Calculated properties

Within MACE-MPA-0 (machine-learned potential), a neutral vanadium antisite on the rhodium site (site 3 of 3) in orthorhombic V3Rh5 (Amm2) (Rh-rich limit, 32-atom supercell) is found to have an E_form of 1.65 eV.